Calculations on spinel Ni₂GeO₄ with a test of r²SCAN+U's magnetic order (no splitting calculated) (remark: not an altermagnet) yield a mean altermagnetic splitting in HSE06 of 0.000 eV.